Simulation summary

DFT (r2SCAN) run on orthorhombic SrZn5 (space group Pnma), (001) slab, Zn-terminated, with Zn and SrZn2 beneath finished: surface energy σ = 1.0 J/m2